DFT results

Task: estimate the r²SCAN+rVV10 result for initially bare CoSi2(111), ending in a Si-Co-Si trilayer, after adsorbing 3.6 H per nm² (cell area 1.10 nm²) (remark: from a provisional projection).
Answer: avg. ICOHP (Si–Co back bonds, intact), before modification, surface Si binding 1 added H -2.43 eV and mean ICOHP of remaining silicon–cobalt back bonds after the modification at surface Si attached to 1 added H -2.26 eV